DFT results

## ditantalum nitride (Ta2N) in P-31m, Ar_i, at 1 bar Ar, assuming no compound formation
PBEsol on rescaled r2SCAN geometries results
remark: not checked against measurements; the lowest interstitial has a host atom off its site, which may take a high barrier to reach; in the undisturbed crystal it would dissolve less, bind to vacancies more strongly and perhaps move faster
log₁₀ ceq (dissolved Ar atoms per host atom, T = 100 °C): -163.4
log₁₀ ceq (dissolved Ar atoms per host atom, T = 400 °C): -93.7
log₁₀ ceq (dissolved Ar atoms per host atom, T = 800 °C): -61.4